Q: What does r2SCAN give for SnMgSi2O7 (C2) (on the lattice of MgTiSi2O7)?
A: The average nearest-neighbor distance ⟨dNN⟩ is 1.682 Å and the average nearest-neighbor distance at the 6-coordinate Sn site is 2.040 Å.

Task: estimate the PET-OMat-S (machine-learned potential) result for W2Ru5Co (Amm2).
Answer: formation energy per atom -0.06 eV/atom

Task: estimate the PBEsol result for PbMn4Sr2Si3 (Amm2) (on the lattice of Sr2Mn4Si3Ge).
Answer: average nearest-neighbor distance ⟨dNN⟩ 2.504 Å and average nearest-neighbor distance at the 4-coordinate Pb site 2.585 Å

Task: estimate the r2SCAN result for Mg2BaP2O8 (P-3) (-1% biaxial strain in the (0001) plane).
Answer: strain energy per atom 1.362 meV/atom and average in-plane normal stress (+ tensile, − compressive) -1.193 GPa

Q: What does r2SCAN give for Ba2MnZnO2SeS (P3m1) (remark: doubtful: two programs disagree under PBEsol)?
A: The calculated E_gap is 1.04 eV.

Q: What does r2SCAN give for GaAl3BP5 (R3m)?
A: The directionally averaged hole effective mass (harmonic mean) is 0.314 m_e.

Task: estimate the PBEsol result for Co2TiHfB6 (C2/m) (at 10 GPa).
Answer: calculated E_gap 0.00 eV

Task: estimate the GW (G₀W₀@HSE06) result for W3S2Se2Te2 (P3m1).
Answer: calculated E_gap 1.19 eV

Q: What does HSE06+D3(BJ) give for C28H14Cl2N4 (P-1)?
A: The calculated minimum direct band gap is 0.330 eV.

Task: estimate the rVV10 result for C7H7BrO4 (P-1).
Answer: average volume per atom 10.5 Å^3/atom

Q: What does PBEsol give for MnCrW2 (Fm-3m) (on the lattice of V2CrMn)?
A: The elastic tensor component C44 is 174.4 GPa, the highest spin magnetic moment among all atomic sites is 0.000 μ_B, the Poisson's ratio from the Hill-averaged bulk and shear moduli is 0.342, the polycrystalline longitudinal sound velocity is 6.627 km s⁻¹, the polycrystalline transverse sound velocity is 3.249 km s⁻¹ and the elastic Debye temperature θD is 479.1 K.

Task: estimate the sX-LDA result for TaCaNO2 (I4/mcm).
Answer: average volume per atom 11.6 Å^3/atom

Q: What does DD-PBE0 give for CdNaF3 (R3c) (-1% uniaxial strain along [11-20])?
A: The energy at which optical absorption first reaches 10 per micrometre is 9.424 eV, the optical reflectance for 589 nm light is 2.172 %, the 589 nm refractive index is 1.346, the optical extinction coefficient at a wavelength of 589 nm is 0.000, the 193 nm refractive index is 1.404 and the optical extinction coefficient at a wavelength of 193 nm is 0.000.

Task: estimate the AM05 result for Sn2GePb5 (Imm2).
Answer: near-Fermi-level density of states (DOS, window half-width ≈ 0.4 eV) 0.250 states/eV per atom

Task: estimate the r2SCAN result for SrBaPBr (R3m).
Answer: B0 31 GPa

Q: What does PBEsol give for ordered W0.5Mo0.5Pd2 (P4/mmm) (+4.5% shear strain between [001] and [110])?
A: The optical reflectance for 589 nm light is 57.62 %, the 589 nm refractive index is 2.583, the optical extinction coefficient at a wavelength of 589 nm is 3.397, the 193 nm refractive index is 0.992 and the optical extinction coefficient at a wavelength of 193 nm is 2.272.